Calculated properties

Crystal	Symmetry	System	Method	Remark	Result
ferroelectric LiNbO3	R3c	Ca on Nb's site	DFT-r2SCAN	-	Bader charge of the Ca atom in charge state +1 1.60 e; Bader charge of the Ca atom in charge state -3 1.57 e
hydroxylated (111) surface of MgO with a bridging OH coverage of 13.1 nm⁻²	-	In atom (bonded to 3 C, and to O of the surface) of intact adsorbed InMe3, coverage 1.09 × 10¹⁴ cm⁻²	r²SCAN ΔSCF on r²SCAN+rVV10 geometries	its lab check passed, but had no case like this; its calibration, in a metal, may not carry over	In 3d5/2 binding energy (referenced to the vacuum level of the adsorbate-free surface, calibrated to one measured line) 447.26 eV
CSi	F$\bar{4}$3m	interstitial C at the C core of the 90° Shockley partial, Burgers vector 1/6⟨112⟩, line along ⟨110⟩, glide plane (111), core structure: glide set, with the double-period reconstruction, one defect per 12.3 Å of line	HSE06 on r²SCAN geometries	the same calculation in r2SCAN missed its lab check in Si	segregation energy from the bulk (charge state +1) to the dislocation core (charge state 0), Fermi level at mid-gap, sign chosen so that positive means attraction 5.05 eV; E$_{b}$ to the dislocation (q = +1, E$_{b}$ > 0 attractive) 4.77 eV; E$_{b}$ to the dislocation (q = 0, E$_{b}$ > 0 attractive) 5.67 eV
H$_{3}$PO$_{4}$-promoted aqueous-phase hydrolysis of the Si-Ge linkage in the Si(GeH$_{3}$)$_{3}$-GeH$_{3}$ cluster representing SiGe	-	3 extra explicit H2O, [etchant] = 1 M, direct route, no adduct	ωB97M-V/SMD//B3LYP-D4	this method missed its lab check; rough, as its top isn't a saddle; ωB97M-V's barriers for Ge and SiGe are far above those from measured etch rates	gas-phase electronic contribution to the activation free energy at 25 °C 139.6 kJ/mol; implicit-solvent correction to the activation free energy at 25 °C -54.7 kJ/mol; zero-point energy contribution to the Gibbs free energy of activation at 25 °C -3.4 kJ/mol; finite-temperature enthalpy correction to the Gibbs free energy barrier (without ZPVE) at 25 °C 0.4 kJ/mol; entropic contribution (−TΔS‡) to the Gibbs free energy of activation at 25 °C 57.3 kJ/mol
HfZrO4	P-1	K on Zr's site, an ordered alloy	DD-RSH-CAM	-	(1+/0) thermodynamic transition level above the valence band edge 1.70 eV; (1+/0) thermodynamic transition level below the conduction band edge 4.82 eV; (0/1-) thermodynamic transition level above the valence band edge 2.13 eV; (0/1-) thermodynamic transition level below the conduction band edge 4.40 eV
INT2 for Si–O cleavage by HF in the SiO$_{2}$ cluster model Si(OH)$_{3}$-OSi(OH)$_{2}$F in aqueous solution	-	3 further explicit waters, etchant at 1 mol/L, associative path; at this point: adduct	B3LYP-D4/C-PCM	-	length of the Si–O bond to the leaving group 1.898 Å; interatomic distance between Si and F in the new bond 1.696 Å; angle θ between the newly formed bond and the bond to the leaving group (LG) 179 °
hydroxylated monoclinic HfO2(-111), with 2.3 terminal OH and 2.3 bridging OH per nm²	-	W atom (in Cl4W; bonded to 4 Cl, and to 2 O of the surface) of the adsorbed product of the step O-H* + WCl5 → O-WCl4* + HCl, coverage 0.76 per nm²	HSE06 ΔSCF on r²SCAN+rVV10 geometries	not checked against measurements; the product may have lower forms; about the mean of a spin-split line; less sure for a transition metal in a compound	tungsten 4f7/2 core-electron binding energy shift (ΔCEBE) from W bonded to 6 F in gaseous WF$_{6}$ -6.60 eV
low-k organosilicate glass (SiCOH) with a 1:3 CH3:Si ratio (Si$_{30}$C$_{10}$O$_{55}$H$_{30}$ supercell)	-	reaction Si-O + CH3OH → Si-OCH3 + H-O of one molecule with one Si-O bond, one typical bond, r = 1.64 Å, θ(Si–O–Si) = 132°, nearest neighbors of attacked Si: 3 O and 1 C, of leaving O: 2 Si	r²SCAN+rVV10	this method missed its lab check on reaction energies; the glass is a bond-switching model	Gibbs free energy of reaction at 25 °C with each gas at 1 bar 0.76 eV; Gibbs free energy of reaction at 400 °C with each gas at 1 bar 1.40 eV; Gibbs free energy of reaction at 900 °C with each gas at 1 bar 2.19 eV
SrO-terminated (001) surface of tetragonal SrTiO$_{3}$, bare before adsorbing 5.0 HF per nm²	-	removal of one surface atom as H2O(g), 1.21 nm^2 surface supercell	rev-vdW-DF2//r²SCAN+rVV10	not checked against measurements; a rebuilt layer, which a real surface needn't reach; an upper bound	energy required for removal at the least strongly held site found, any ligands being taken from the surface 1.23 eV
monoclinic O$_{2}$Zr	-	O-Si pair (O$_{i}$–Si$_{Zr}$), charge -1, spin 1/2, about C1 symmetry, nucleus: O with 3 Zr at 2.09 to 2.15 Å, 2.66 Å from the atom with the most spin	DD-PBE0 on HSE06 geometries	this charge is never the stable one	a$_{iso}$(¹⁷O) -6.40 MHz; ¹⁷O dipolar hyperfine coupling T (A∥ = a$_{iso}$ + 2T) -2.41 MHz; nuclear quadrupole coupling constant of ¹⁷O 1.00 MHz; net unpaired spin inside the atomic Voronoi polyhedron 0.013 electrons
otherwise hydrogen-terminated Si(110) surface	-	band of the bend of SiH bonded to Ge and two Si (2 modes per cell) at the reacting site after the step SiH3CH3(g) → SiH2CH3* + H* (at two bonded surface atoms (bare Ge and bare Ge)), supercell cross-section 1.3 nm²	r²SCAN+rVV10	the product may have lower forms	intensity-weighted harmonic frequency ΣI_iω_i/ΣI_i 633 1/cm; harmonic band position after H → D exchange 474 1/cm
dissociation of adsorbed CH$_{3}$CH$_{2}$OH into CH$_{2}$CH$_{2}$OH* and H* on Ir(111) bearing 1.9 hexafluoroacetylacetonate per nm²	-	1.61 nm² cell, hfac: hexafluoroacetylacetonate	harmonic transition-state theory on RPBE//rev-vdW-DF2	the reactant is unbound in this method, so this means little	log₁₀ of the forward rate constant k$_{f}$ (s⁻¹) at 200 °C 4.4; log₁₀ of the forward rate constant k$_{f}$ (s⁻¹) at 300 °C 5.8; log₁₀ of the forward rate constant k$_{f}$ (s⁻¹) at 400 °C 6.8
otherwise H-saturated Ge(001)(2×1)	-	reaction P(SiH3)3(g) → P(SiH3)2* + SiH3* (dissociative adsorption) at the two atoms of one dimer (bare Ge and bare Ge), periodic surface cell, 2.56 nm²	transition-state theory on rev-vdW-DF2//r²SCAN+rVV10	r2SCAN+rVV10 missed its lab check on barriers	log10 of the gas-surface reaction rate in s⁻¹ per free site at a reactant gas pressure of 1 Torr and 300 °C 4.6; log10 of the gas-surface reaction rate in s⁻¹ per free site at a reactant gas pressure of 1 Torr and 400 °C 3.9; log10 of the gas-surface reaction rate in s⁻¹ per free site at a reactant gas pressure of 1 Torr and 500 °C 3.4; log10 of the rate coefficient in s⁻¹ for crossing the barrier out of the adsorbed state at 300 °C 7.2; log10 of the rate coefficient in s⁻¹ for crossing the barrier out of the adsorbed state at 400 °C 8.0; log10 of the rate coefficient in s⁻¹ for crossing the barrier out of the adsorbed state at 500 °C 8.6
threefold-coordinated As with a dangling bond (bonded to one Al, one Ga and one In) near the interface of Al$_{2}$O$_{3}$ on As-terminated (001) In$_{0.5}$Ga$_{0.5}$As	-	1.0 Å into the In0.5Ga0.5As from interface 2, the lower As-terminated (001) face of In0.5Ga0.5As against Al2O3, total charge 0, reaction: As-H + NH3 → As-NH2 + H2	DFT-HSE06	one path at one site in one model; an end point may not be fully relaxed; the path dips below its end; not checked against measurements	ΔE of the final state (reference: passivated site alone at q = 0 and free NH$_{3}$) 1.74 eV
anatase cell of 16 TiO$_{2}$ units with 1 Y and 1 P occupying Ti positions	-	most stable configuration found, fully relaxed, Pm symmetry, ideal anatase axes, a ≤ b	PBEsol on r²SCAN+rVV10 geometries	not checked against measurements	average BEC of Ti along a 6.78 e; avg. Ti Born effective charge (BEC, bb component) 5.84 e; average Born effective charge of Ti along the c axis 5.24 e; average BEC of Y along a 3.42 e; avg. Y Born effective charge (BEC, bb component) 4.60 e; average Born effective charge of Y along the c axis 4.91 e
Ru	Fm$\bar{3}$m	uniaxial deformation normal to the (111) planes, Poisson effect suppressed	DFT-r2SCAN	run without spin, though a magnetic state lies lower at the highest stress; past the first instability in r2SCAN	tensile stress (true) at 6% extension 31.7 GPa; tensile stress (true) at 9% extension 41.8 GPa; tensile stress (true) at 12% extension 48.6 GPa; tensile stress (true) at 15% extension 52.6 GPa; tensile stress (true) at 18% extension 54.3 GPa; tensile stress (true) at 21% extension 54.3 GPa
reaction Al(CH3)3* → Al(CH3)2* + CH3* on Al-terminated θ-CuAl2(001) precovered with 1.1 iPr-amd per nm²	-	1.83 nm² cell, iPr-amd: N,N'-diisopropylacetamidinate	optB88-vdW//rev-vdW-DF2	this method puts whole depositions too far uphill	ΔE of reaction with adsorbates at infinite separation -0.10 eV
amorphous mixed oxide of indium, gallium and zinc in the atomic proportions 3:2:1	-	O atom (bonded to 2 In, 1 Ga and 1 Zn; 3.77 Å from the defect) at an O vacancy with one H 2.9 Å away (charge -1; as H on metal; the missing O was bonded to 1 In, 1 Ga and 2 Zn; the metals nearest to the vacant site are Ga at 1.7 Å, In at 1.9 Å, Zn at 2.2 Å, Zn at 2.3 Å and In at 3.6 Å)	DFT-r2SCAN	such values missed their lab check; a learned potential made the glass; it may ionize in a larger cell; metals trap two of the electrons, and in HSE06 such forms are almost never as stable as charge +1	electric quadrupole coupling constant C_Q of the O-17 nucleus -2.90 MHz; quadrupolar asymmetry 0.53
amorphous gallium zinc oxide with an atomic Ga:Zn ratio of 1:2	-	O atom (neighbours Ga at 1.93 Å (which has 3 O), Zn at 2.02 Å (4 O), Zn at 2.02 Å (4 O), Zn at 2.04 Å (4 O); 2.87 Å from the defect) at an O vacancy holding one H (charge 0; as H on metal; the missing O was bonded to 2 Ga and 1 Zn; nearest metals Zn at 1.7 Å, Ga at 2.1 Å, Ga at 2.1 Å, Ga at 3.4 Å and Zn at 3.4 Å)	HSE06 on r²SCAN geometries	not checked against measurements; a learned potential made the glass; it may ionize in a larger cell; this form is never the stable one in HSE06	one-third of the trace of the ¹⁷O hyperfine tensor -86.0 MHz; principal value of A(¹⁷O) with the smallest magnitude -74.0 MHz; intermediate-magnitude ¹⁷O A-tensor principal component -74.0 MHz; oxygen-17 principal hyperfine parameter A of largest magnitude -109 MHz
vitreous InGaZnO$_{4}$	-	reaction Ga-O + NH3 → Ga-NH2 + H-O of one molecule with one Ga-O bond, at one 1.85 Å bond selected for low product energy, attacked Ga coordinated by 5 O, leaving O by 1 Ga and 2 In, its other bonds at 97° and 150° to the breaking bond	r²SCAN+rVV10	this method missed its lab check on reaction energies; a learned potential made the glass; other bonds change too; the search is unsure in glasses with a metal; the attacked bond doesn't fully break; includes a lasting rearrangement of the glass	Gibbs free energy of reaction at 25 °C with each gas at 1 bar 0.37 eV; Gibbs free energy of reaction at 400 °C with each gas at 1 bar 1.02 eV; Gibbs free energy of reaction at 900 °C with each gas at 1 bar 1.84 eV
clean GaN(10$\bar{1}$0) surface	-	ordered monolayer of the thiol C2H6S (R-SH → RS* + H*, R = ethyl, H* on a surface anion), coverage 4.06 molecules nm⁻², 2 per surface cell	r²SCAN+rVV10 on rev-vdW-DF2 geometries	not checked against measurements	per-molecule reaction energy ΔE$_{r}$ (from the uncoated surface and gaseous reactant, ΔE$_{r}$ < 0 favorable) -3.01 eV
R-type (parallel) bilayer GaSe sliding from the AbbA BccB state to the AbbA CaaC state	-	under 2 GPa of vertical compressive stress, atomic planes lettered upward, capitals mark anions	optB86b-vdW	not checked against measurements	unit-cell parameter frozen at the single-layer value 3.773 Å; change in the electrostatic potential step (top vacuum minus bottom vacuum) 80.6 mV; magnitude of ΔP_2D/2 on switching (out-of-plane dipole per unit area) 0.357 pC/m; monolayer C$_{11}$^2D 73.6 N/m; monolayer C$_{12}$^2D 16.7 N/m
alpha-Al$_{2}$O$_{3}$	R$\bar{3}$c	Y-Si pair (Y$_{Al}$–Si$_{Al}$), charge 0, spin 1/2, about C3 symmetry, nucleus: O with 2 Al at 1.77 to 1.79 Å and 1 Y at 2.17 Å, 2.35 Å from the atom with the most spin, mean of 3 alike	r²SCAN on HSE06 geometries	this charge is never the stable one; in a test radical the isotropic part was over 25% off the all-electron value	a$_{iso}$(¹⁷O) -89.3 MHz; ¹⁷O dipolar hyperfine coupling T (A∥ = a$_{iso}$ + 2T) -15.7 MHz
MgZn7Se8	F-43m	O on Se's site, an ordered alloy, on the 16e site with 3 Zn + 1 Mg neighbours at a mean 2.47 Å, with the pure elements as reservoirs	rev-vdW-DF2 with HSE06 band edges	not checked against measurements	defect formation energy E^f for a mid-gap Fermi level -1.39 eV; thermodynamically stable charge state at E$_{F}$ = E$_{VBM}$ + E$_{g}$/2 0.00 e
(111) face of bare aluminum	-	ordered monolayer of the thiol C6H5F9S (R-SH → RS* + ½ H2, R = 1H,1H,2H,2H-perfluorohexyl), coverage 2.9 molecules nm⁻², 1 per surface cell	rev-vdW-DF2	-	N$_{gauche}$ in the tails 0 per cell; average number of bonds between adsorbate and surface, N$_{b}$ 2 per molecule; average S–Al bond length (molecule–surface) 2.46 Å
adsorbate-free anatase TiO$_{2}$(101)	-	ordered monolayer of the thiol C6HF5S (R-SH → RS* + H*, R = pentafluorophenyl, H* on a surface anion)	BEEF-vdW on rev-vdW-DF2 geometries	this kind of calculation missed its lab check	surface coverage that minimizes the energy per molecule (out of 2.07, 2.58 and 3.45) 2.58 molecules/nm²
CHCHC* → CCHC* + H* on Si-terminated HfSi(210) (b < c < a)	-	-	optB88-vdW//rev-vdW-DF2	not checked against measurements	ΔE of reaction with adsorbates at infinite separation 0.61 eV
Sr adatom on free-standing 1L 1H-TaS$_{2}$ with one top-face S atom exchanged for O	-	binding site reached from above, in-plane periodic sheet, 48 atoms per cell excluding the adatom	rev-vdW-DF2	-	vacuum level on the atom's side minus Fermi level 4.56 eV
Pca21 Al:ZrO$_{2}$ (12.5% Al on the cation sublattice, 3.12% compensating V_O on the O sublattice, dopants filling adjacent (001) cation planes in sequence)	-	Zr$_{28}$Al$_{4}$O$_{62}$ supercell, zero stress	DFT (LDA)	not checked against measurements	ε$_{∞}$ (mean) 5.21
an As vacancy near the interface of pseudomorphic Al0.25Ga0.75As on GaAs(001)	-	3.5 Å into the GaAs from interface 1, at a site bonded to 4 Ga	DFT-HSE06	one site in one model; a metastable level; this method missed its lab check	energy of the +3/+2 transition level relative to the valence-band edge of GaAs 0.09 eV; E$_{C}$ − E$_{t}$ (+3/+2, GaAs) 1.16 eV; energy of the +3/+2 transition level relative to the valence-band edge of Al$_{0.25}$Ga$_{0.75}$As 0.23 eV; E$_{C}$ − E$_{t}$ (+3/+2, Al$_{0.25}$Ga$_{0.75}$As) 1.34 eV; energy of the +1/0 transition level relative to the valence-band edge of GaAs 0.75 eV; E$_{C}$ − E$_{t}$ (+1/0, GaAs) 0.50 eV
Sc-doped polar orthorhombic HfO$_{2}$ (Pca2₁) with Sc on 6.25% of cation sites and charge-compensating vacancies on 1.56% of O sites	-	epitaxially strained to the (111) plane of the polar phase at -1% biaxial strain, in its own lowest-energy orientation, single Hf$_{30}$Sc$_{2}$O$_{63}$ SQS	r²SCAN+rVV10	-	volume per cation 32.78 Å³; mean in-plane stress (tensile positive) -3.9 GPa
(0001) surface of AlN with an F : top-Al ratio of 3 : 4	-	reaction Al(OCH3)* + F* + Si(CH3)3(OCH3)(g) → Al(OCH3)2* + SiF(CH3)3(g) at a top Al atom (originally bonded to 3 N and 3 F), 1.33 nm^2 surface supercell	rev-vdW-DF2//r²SCAN+rVV10	not checked against measurements; a state may be metastable; the polar slab has an unscreened field	ΔE$_{uptake}$ of the ligand -0.58 eV